Calculated properties

Within MACE-MPA-0+D3(BJ) (machine-learned potential), CuAu-ordered Ga0.5Al0.5N (space group No. 115) (biaxially strained by -1% in the (001) plane) is found to have an atomic volume of 10.8 Å3/atom.
Within DFT-PBE, tetragonal ordered Hf0.25Ti0.25Zr0.5O2 (space group No. 111) ([001] axis strained uniaxially by -1.5%) (remark: doubtful) is found to have an average electron effective mass of 2.04 m_e.